Computed values

compound & symmetry & system & functional & result \\
\hline
ruthenium monoboride & Immm, No. 71 & - & HSE & density of states within about 0.2 eV of the Fermi level 0.235 states/eV per atom; mean Fermi velocity 7.715 10⁵ m/s \\
Ba2HfTiRh2P4 & C222 & - & HISS+SOC & density of states within about 0.2 eV of the Fermi level 0.292 states/eV per atom \\
cupric oxide & P4₂/mmc, No. 131 & +2.4% strain along [001], no Poisson relaxation & SCAN & density of states within about 0.2 eV of the Fermi level 0.547 states/eV per atom; mean Fermi velocity 3.029 10⁵ m/s \\
δ-Pd₂Al₃ & - & pressurized to 4.5 GPa & TM & density of states within about 0.2 eV of the Fermi level 0.232 states/eV per atom \\
Mg₄Co & I4/m, No. 87 & - & GGA-PBEsol & density of states within about 0.2 eV of the Fermi level 0.396 states/eV per atom; shear modulus (Hill average) 35.00 GPa; Young's modulus (Hill average) 85.15 GPa; elastic constant C11 82.24 GPa; elastic constant C12 20.45 GPa; elastic constant C13 34.18 GPa \\
ZrPt₅As & P4/mmm, No. 123 & - & AM05 & density of states within about 0.2 eV of the Fermi level 0.392 states/eV per atom \\
Ti3Mo2Pt & P4/mmm & at 6 GPa & MS2 & density of states within about 0.2 eV of the Fermi level 0.988 states/eV per atom \\
WRuIr₂ & I-4m2, No. 119 & in the WRuNi₂ lattice & DFT-LDA & density of states within about 0.2 eV of the Fermi level 0.627 states/eV per atom; mean Fermi velocity 5.752 10⁵ m/s \\
ZrPtSe2Te2 & P3m1 & +1.5% uniaxial strain along [11-20], other dimensions held & DFT-LDA & density of states within about 0.2 eV of the Fermi level 0.234 states/eV per atom \\
Ta₇W & Cmmm, No. 65 & - & r²SCAN & density of states within about 0.2 eV of the Fermi level 1.146 states/eV per atom \\
Ca₂InSn & P4/mmm, No. 123 & - & GGA-PBEsol & density of states within about 0.2 eV of the Fermi level 0.367 states/eV per atom; shear modulus (Hill average) 26.18 GPa; Young's modulus (Hill average) 64.33 GPa; elastic constant C11 67.83 GPa; elastic constant C12 8.82 GPa; elastic constant C13 35.66 GPa \\
WC-type molybdenum phosphide & - & [11-20], [0001] shear strain component = +3.6% & MS1 & density of states within about 0.2 eV of the Fermi level 0.369 states/eV per atom; mean Fermi velocity 6.444 10⁵ m/s; energy relative to the unstrained cell 10.41 meV/atom; shear stress 6.481 GPa \\